Computed values

With HSE06 ΔSCF on r2SCAN+rVV10 geometries, we obtain for a Nb atom (in Cl3Nb; bonded to 3 Cl, and to 2 O of the surface) of the adsorbed product of the step O-H* + O-NbCl4* → (O)2NbCl3* + HCl (earlier: NbCl5 binds at O-H and loses Cl as HCl) on amorphous SiO2 with 4.1 OH per nm² (coverage 0.69 per nm²) (remark: its lab check passed, but had no case like this; one small patch, and a learned potential made the glass; the surface is metastable, as it has a lower form; its calibration, in a metal, may not carry over; the product may have lower forms; less sure, as electrons probably drifted into a level that the hole pulls down; less sure for a transition metal in a compound) a Nb 3d5/2 binding energy (referenced to the vacuum level of the adsorbate-free surface, calibrated to one measured line) of 214.25 eV.